{"formula": "TaPt2", "sg": "Immm", "xc": "WC", "remark": "without LO-TO splitting", "highest zone-center phonon [cm-1]": 176}
{"formula": "orthorhombic ZrCl3Br", "sg": "Pmn2_1", "xc": "HSE06+D3(BJ)", "volume [Å³/atom]": 32.2}
{"formula": "orthorhombic ordered In0.25Ga0.75N", "sg": "Amm2", "case": "-1% biaxial strain in the (001) plane", "xc": "r²SCAN", "longest distance from In to its first shell of neighbours [Å]": 2.113, "strain normal to the (001) plane [%]": 1.124}
{"formula": "SrOsRuO6", "sg": "P312", "xc": "HISS", "volume [Å³/atom]": 13.6}
{"formula": "trigonal InGa3N2As2", "sg": "P3m1", "xc": "r²SCAN", "remark": "without LO-TO splitting", "highest zone-center phonon [cm-1]": 608}
{"formula": "LiAuH2", "sg": "R-3m", "case": "-3% uniaxial strain along [0001]", "xc": "HSE", "calculated band gap [eV]": 0.96}
{"formula": "rhombohedral ordered InAs0.4Sb0.6", "sg": "R3m", "case": "+1.5% biaxial strain in the (11-20) plane, other dimensions held", "xc": "GGA-PBEsol", "energy relative to the unstrained cell [meV/atom]": 4.682, "mean in-plane stress, positive in tension [GPa]": 1.523}
{"formula": "orthorhombic TiNbSi2", "sg": "Immm", "xc": "MACE-MPA-0 (machine-learned potential)", "remark": "without LO-TO splitting", "highest zone-center phonon [cm-1]": 372}
{"formula": "CsKIn2Pb2", "sg": "P4mm", "case": "+1.12% shear strain between [100] and [001]", "xc": "LDA", "remark": "doubtful", "density of states within about 0.2 eV of the Fermi level [states/eV per atom]": 0.172}
{"formula": "tetragonal Cs2KRbS2", "sg": "P-4m2", "xc": "HISS", "calculated band gap [eV]": 3.25}
{"formula": "orthorhombic B4PAsSb2", "sg": "Amm2", "case": "+1.5% biaxial strain in the (010) plane, other dimensions held", "xc": "GGA-PBEsol", "energy relative to the unstrained cell [meV/atom]": 6.697, "mean in-plane stress, positive in tension [GPa]": 4.658}
{"formula": "cubic SnHfO3", "xc": "RPA@r2SCAN", "formation energy [eV/atom]": -2.55}